Computed values

- Sn2SSe2Te [Imm2, No. 44]: r2SCAN mean density of states in a window of roughly ±0.4 eV centred on E_F 0.148 states/eV per atom
- PbSnTe2 [Amm2, No. 38], isolated sheet, 3 layers: rev-vdW-DF2 energy of cleavage 0.47 J/m²
- Zr2SeS [Imma]: HSE06 computed bandgap energy 0.00 eV
- Sc2InN3 [Pmmm], neutral Sc-on-In antisite, 48-atom cell, from the pure elements: PBEsol defect formation energy -4.74 eV
- Mo3Cr [Pm-3n], neutral Cr vacancy, 32-atom cell, Mo-rich: HSE06 (remark: doubtful: it includes the strain energy of another functional's geometry) defect formation energy 4.00 eV
- Hf2TiCrC4 [C2/m, No. 12]: r2SCAN lowest q = 0 optical phonon frequency ν_opt (minus sign if imaginary) 151.1 cm-1
- LiFeO3 [R-3, No. 148], neutral antisite Li on the Fe sublattice, 40-atom cell: LAK total spin moment m_s of the cell 3 μ_B, maximum spin magnetic moment on a single atom 2.605 μ_B
- BiIn3Se6 [P2_1/m, No. 11], Sn at the In position (site 2 of 3), 1 in 12: LDA (remark: doubtful) total spin moment m_s of the cell 0.155 μ_B, maximum spin magnetic moment on a single atom 0.034 μ_B
- ZrV19Mo4Si8 [I-4m2]: r2SCAN mean density of states in a window of roughly ±0.4 eV centred on E_F 1.007 states/eV per atom
- ZrNbRu2 [P4/mmm], neutral Nb-on-Ru antisite, 32-atom cell: PBEsol mean density of states in a window of roughly ±0.4 eV centred on E_F 0.784 states/eV per atom
- NbAu4, film, in (0001) orientation,, about 12 Å thick ({111} on the underlying cubic axes), with Ni for the outermost Au: PBEsol mean distance to the closest neighbouring atom 2.678 angstrom, thickness between the outermost atoms 8.743 angstrom, shortest interatomic distance between a substituted site and the remainder of the film 2.629 angstrom
- Ga5N2As2Sb [R3m, No. 160], Sn at the As position (site 1 of 2), 1 in 8: MS1 (remark: doubtful: it includes the strain energy of another functional's geometry) energy of substitution 1.55 eV
- ScPd7Ge2 [I4/mmm], (100) surface, 8.0 Å film: HSE06 work function Φ 4.57 eV
- Ni5In [Cmmm]: LDA mean density of states in a window of roughly ±0.2 eV centred on E_F 1.601 states/eV per atom, spin polarization ratio near the Fermi energy -24.35 %, maximum spin magnetic moment on a single atom 0.162 μ_B
- ScAuCuGa [F-43m, No. 216], Ag at the Cu position, 1 in 8: r2SCAN energy of substitution 0.11 eV
- RuPS [P2_1/c, No. 14], (100) facet, 5.3 Å film: LDA valence band maximum below the vacuum level 5.16 eV